First-principles data

We ran r2SCAN on a nitrogen-on-gallium antisite in wurtzite GaN (space group P6$_{3}$mc) (total spin moment of 1 μB in the +1 charge state and 0 μB in the 0 charge state) (remark: from an extrapolated curve; such barriers missed their lab check, and real ones can be far lower) and found that its ΔE$_{b}$ for hole capture, q = 0 (classical, from potential energy curves along the configuration coordinate) is 0.21 eV.
We ran HISS on gold on the hafnium site in m-HfO$_{2}$ (total spin moment of 1 μB in the 0 charge state and 0 μB in the -1 charge state) (remark: one charge is never the lowest (negative U); such barriers missed their lab check, and real ones can be far lower) and found that its height of the crossing point above the initial-state minimum in the configuration coordinate diagram, electron capture at q = 0 is 1.94 eV and its electron capture barrier from Marcus theory (initial charge state 0) is 1.94 eV.
We ran r2SCAN on nitrogen on the oxygen site in InGaZnO$_{4}$ (space group P2/m) (cation-ordered model, O sublattice site surrounded by 3 In + 1 Zn at 2.12 Å on average, spin moment 1 μB at charge +4 and 2 μB at charge +3, higher-energy local minimum at charge +3) (remark: it has rearranged away from the named sites; one charge is never the lowest (negative U); an unsure charge correction; from an extrapolated curve; such barriers missed their lab check, and real ones can be far lower) and found that its height of the crossing point above the initial-state minimum in the configuration coordinate diagram, electron capture at q = +4 is 0.03 eV, its electron capture barrier from Marcus theory (initial charge state +4) is 0.05 eV and its Marcus barrier for hole capture in charge state +3 is 0.13 eV.
We ran DD-r2SCAN on interstitial Si in 4H-SiC (space group P63mc) (net spin 1 μB at charge +1 and 0 μB at charge 0) (remark: a lower state was found; one charge is never the lowest (negative U); such barriers missed their lab check, and real ones can be far lower) and found that its height of the crossing point above the initial-state minimum in the configuration coordinate diagram, electron capture at q = +1 is 0.96 eV, its electron capture barrier from Marcus theory (initial charge state +1) is 0.67 eV and its Marcus barrier for hole capture in charge state 0 is 1.43 eV.
We ran r2SCAN on palladium on the silicon site in α-quartz SiO$_{2}$ (total magnetic moment 2 μB for q = 0 and 1 μB for q = -1, metastable configuration at q = -1) (remark: the spin is unsure; a lower state was found; from an extrapolated curve; such barriers missed their lab check, and real ones can be far lower) and found that its height of the crossing point above the initial-state minimum in the configuration coordinate diagram, electron capture at q = 0 is 2.28 eV and its ΔE$_{b}$ for hole capture, q = -1 (classical, from potential energy curves along the configuration coordinate) is 0.59 eV.
When an interstitial iridium atom in α-Al$_{2}$O$_{3}$ (space group R-3c) (total magnetic moment 0 μB for q = +3 and 1 μB for q = +2, metastable configuration at q = +3) is calculated with HSE06 (remark: the same atoms are lower as another defect; from an extrapolated curve; such barriers missed their lab check, and real ones can be far lower), the height of the crossing point above the initial-state minimum in the configuration coordinate diagram, electron capture at q = +3 is 0.78 eV.
When copper on the indium site in bixbyite In$_{2}$O$_{3}$ (In site, CN = 6 (O), d$_{avg}$ = 2.19 Å, M = 2 μB (q = 0), 1 μB (q = -1), metastable at q = 0) is calculated with DD-r2SCAN (remark: the host also self-traps holes; from an extrapolated curve; such barriers missed their lab check, and real ones can be far lower), the ΔE$_{b}$ for hole capture, q = -1 (classical, from potential energy curves along the configuration coordinate) is 0.34 eV.
We ran HISS on an interstitial nitrogen atom in beta-Ga$_{2}$O$_{3}$ (space group C2/m) (total magnetic moment 1 μB for q = +2 and 2 μB for q = +1, metastable configuration at q = +2) (remark: the host also self-traps holes; such barriers missed their lab check, and real ones can be far lower) and found that its ΔE$_{b}$ for hole capture, q = +1 (classical, from potential energy curves along the configuration coordinate) is 0.00 eV and its Marcus barrier for hole capture in charge state +1 is 0.00 eV.
We ran HSE06 on Si on N's site next to a vacancy of N in beta-Si3N4 (space group P63/m) (on the N site with 3 Si neighbours at a mean 1.73 Å and the N site with 3 Si neighbours at a mean 1.74 Å, net spin 1 μB at charge +3 and 0 μB at charge +2) (remark: the pair isn't bound at some charges; such barriers missed their lab check, and real ones can be far lower) and found that its ΔE$_{b}$ for hole capture, q = +2 (classical, from potential energy curves along the configuration coordinate) is 0.12 eV and its Marcus barrier for hole capture in charge state +2 is 0.12 eV.
We ran HSE06 on aluminum on the zirconium site in monoclinic ZrO$_{2}$ (space group P2$_{1}$/c) (total spin moment of 2 μB in the +1 charge state and 1 μB in the 0 charge state) (remark: the same atoms are lower as another defect; the host also self-traps holes; from an extrapolated curve; such barriers missed their lab check, and real ones can be far lower) and found that its ΔE$_{b}$ for hole capture, q = 0 (classical, from potential energy curves along the configuration coordinate) is 0.06 eV and its Marcus barrier for hole capture in charge state 0 is 0.06 eV.
We ran r2SCAN on Y on Al's site next to a vacancy of Al in wurtzite AlN (space group P63mc) (net spin 3 μB at charge 0 and 2 μB at charge -1) (remark: the spin is unsure; such barriers missed their lab check, and real ones can be far lower) and found that its ΔE$_{b}$ for hole capture, q = -1 (classical, from potential energy curves along the configuration coordinate) is 0.42 eV and its Marcus barrier for hole capture in charge state -1 is 0.24 eV.
When a complex of palladium on a lattice site and an interstitial hydrogen atom in diamond cubic Si (total spin moment of 1 μB in the 0 charge state and 0 μB in the -1 charge state) is calculated with DD-r2SCAN (remark: the spin is unsure; one vibration describes it poorly; such barriers missed their lab check, and real ones can be far lower), the height of the crossing point above the initial-state minimum in the configuration coordinate diagram, electron capture at q = 0 is 0.33 eV and the electron capture barrier from Marcus theory (initial charge state 0) is 0.05 eV.
We ran r2SCAN on gallium on the phosphorus site in zinc-blende InP (space group F-43m) (total magnetic moment 0 μB for q = +4 and 1 μB for q = +3, metastable configuration at q = +3) (remark: it has rearranged away from the named sites; one charge is never the lowest (negative U); such barriers missed their lab check, and real ones can be far lower) and found that its ΔE$_{b}$ for hole capture, q = +3 (classical, from potential energy curves along the configuration coordinate) is 0.04 eV and its Marcus barrier for hole capture in charge state +3 is 0.04 eV.
When a complex of the oxygen vacancy and an interstitial hydrogen atom in wurtzite ZnO (space group P6$_{3}$mc) (total magnetic moment 0 μB for q = +3 and 1 μB for q = +2, metastable configuration at q = +2) is calculated with HISS (remark: one charge is never the lowest (negative U); the pair isn't bound at some charges; from an extrapolated curve; such barriers missed their lab check, and real ones can be far lower), the height of the crossing point above the initial-state minimum in the configuration coordinate diagram, electron capture at q = +3 is 0.00 eV, the electron capture barrier from Marcus theory (initial charge state +3) is 0.01 eV and the Marcus barrier for hole capture in charge state +2 is 0.35 eV.